Computed values

r2SCAN meta-GGA gives Be₂₆PdSe₂₇ (space group F4̄3m) (remark: the magnetic order is undecided) a magnetization M of 0.04 Bohr magnetons per atom.
r2SCANh gives Ag₂HgGeTe₄ (space group I4̄) a theoretical min. direct gap of 0.60 eV, a volumetric mass density of 6.45 g cm⁻³ and a formation energy ΔEcp relative to the most competing phases of -13 meV/atom.
r2SCAN+rVV10 predicts that ScHf2Sn (space group Cmcm) has an enthalpy of formation of -0.46 eV per atom.
r2SCAN meta-GGA predicts that the point defect V_Zn⁰ in Hf₂Pd₃Zn (space group P3̄m1) (Zn-rich) has a defect formation energy of 1.06 eV.